- Hf3Zr6N (space group Cmc21): DFT (PBEsol) lowest optical phonon frequency at Γ (imaginary shown as negative) 60.52 cm⁻¹
- Ni2CaO5 (space group Pmmn, orthorhombic), Cu_{Ni} defect, 1 in 8: HISS DOS near E_F (about ±0.4 eV) 0.000 states/eV per atom, net spin magnetisation per cell 7 μ_B, maximum local spin moment 0.860 μ_B
- Ga2AgLiSe4 (space group I-4, tetragonal), Se_{Ag}^0 defect, 32-atom cell, from the pure elements: PET-OMat-S (machine-learned potential) defect formation enthalpy ΔH_f 1.81 eV
- pentatantalum trisilicide (space group Fmmm, orthorhombic), Cd_{Si} defect (10-fold site), 1 in 12: PET-OMat-S (machine-learned potential) substitution energy 2.46 eV
- Hf2NiP (space group P21/m), (010) surface, 7.1 Å film: r2SCAN meta-GGA (remark: doubtful: it includes the strain energy of another functional's geometry) γ_surf 2.34 J/m2
- MnScGe (space group Pnma, orthorhombic): r2SCAN meta-GGA (remark: not the ground state) calculated E_g 0.00 eV
- SnTiSSe3 (space group Cm, monoclinic): HSE06+D3(BJ) (remark: doubtful: it includes the strain energy of another functional's geometry) E_form -0.83 eV/atom
- TiHf5C6 (space group P-3m1, trigonal), V_{C}^0 defect (site 3 of 3), 36-atom cell: r2SCAN meta-GGA DOS near E_F (about ±0.4 eV) 0.121 states/eV per atom
- MoMg3O6 (space group R3, rhombohedral), Au_{Mg} defect (site 2 of 3), 16.7% Au: r2SCAN meta-GGA lattice constant a 5.170 angstrom, c lattice constant 14.17 angstrom, mean dopant–neighbour distance over the 6 closest atoms 2.302 angstrom, lattice volume change on a per-atom basis 5.439 %
- Al4NiIrRu2 (space group R-3m, rhombohedral), V_{Al}^0 defect (14-fold site), 32-atom cell: DFT (PBEsol) DOS near E_F (about ±0.4 eV) 0.368 states/eV per atom
- Na2Cu2CrTe4 (space group C2/m), (010) surface, 5.9 Å film: DFT-LDA magnetic moment per atom 0.37 μB per atom
- In2V3HfC2 (space group P3m1, trigonal): HISS calculated E_g 0.00 eV